Computed values

[r2SCAN-D4/SMD//B3LYP-D4] the aqueous oxidation of the Ge-Si bond of Ge(SiH3)2(OH)-SiH3 (a cluster model of SiGe) by peracetic acid with HF, 3 further explicit waters, etchant at 1 mol/L, its parts already together, one-step oxidation (remark: this method missed its lab check; ωB97M-V's barriers for Ge and SiGe are far above those from measured etch rates): Gibbs free energy barrier at 25 °C (largest rise from the reactants or any preceding minimum, including off-path minima) = 46.9 kJ/mol, log10 of the per-bond transition state theory rate in s⁻¹ at 25 °C with 1 M preformed etchant complex = 4.6
[ωB97M-V/C-PCM//B3LYP-D4] hydrolysis of Si-O in the Si(OH)2-O linkage of the Si(OH)2O(SiH2O) ring (cluster model of strained SiO2) by water with NH3 assisting, in aqueous solution, 3 additional explicit water molecules, 1 M etchant, associative pathway, not the lowest path found (remark: this method missed its lab check): free energy of activation ΔG_act (25 °C, max. rise from reactants or any prior minimum) = 30.8 kJ/mol